At the r²SCAN level, Ga2AlAs3 (I-4m2) shows a theoretical minimum direct band gap of 1.386 eV.

At the GGA-PBEsol level, HgCdSTe (P3m1) shows a volumetric mass density of 6.668 g cm⁻³, a mean nearest-neighbour distance of 2.614 Å, a unit-cell parameter a of 4.355 Å, a lattice constant c of 7.166 Å and a mean bond length between the Cd site and its 4 nearest neighbours of 2.653 Å.

According to r²SCAN, Ti2VCN2 (C2) (C2-type ordering) has a D(E) averaged from about 0.4 eV below to about 0.4 eV above E_F of 0.343 states/eV per atom.

According to PET-OMat-S (machine-learned potential), GeSi7C8 (P3m1) (remark: without LO-TO splitting) has a highest Γ-point phonon frequency of 900 cm-1.

At the GW (G0W0@PBE) level, diamond cubic Si (Fd-3m) (remark: doubtful: the step to a band edge, which was taken from another method's bands, may not hold here) shows a theoretical minimum direct band gap of 3.181 eV. In the lab, it shows a smallest direct gap of 3.4 eV (diamond, approximate).

At the PBE+U level, CsMnNiF6 (Imma) shows an average volume per atom of 16.1 Å3/atom.

At the GGA-PBEsol level, Mg2CdZnO4 (P4mm) ([110] axis strained uniaxially by +1.6%) shows a mean ε_trans of -0.520 %.

At the optB88-vdW level, CuAu-I-type Ga2SbAs (biaxial ε_∥ = +0.8%, (100) plane) shows an E(ε) − E(0) of 1.156 meV per atom and a mean in-plane normal stress in the tension-positive convention of 0.862 GPa.